r2SCAN + SOC gives mobile electrons in monoclinic Ge5S4Se (C2/m) (remark: The undoped crystal's own electrons and holes change the coefficient by 10 μV/K or more up to 10¹⁹ per cm³ at 300 K, up to 10¹⁹ at 600 K and up to 10²⁰ at 900 K, and the second set's often at heavier doping and lower temperature too. Those values, of which some even have their sign reversed, hang on the gap, and on giving electrons and holes the same relaxation time. r2SCAN usually makes a gap too narrow. HSE06 gives these bands a gap of 0.14 eV) a Seebeck coefficient α for a doping density of 1e+18/cm³ at 300 K of -7 uV/K, a Seebeck coefficient α for a doping density of 1e+19/cm³ at 300 K of -171 uV/K, a Seebeck coefficient α for a doping density of 1e+20/cm³ at 300 K of -97 uV/K and a Seebeck coefficient α for a doping density of 1e+21/cm³ at 300 K of -39 uV/K.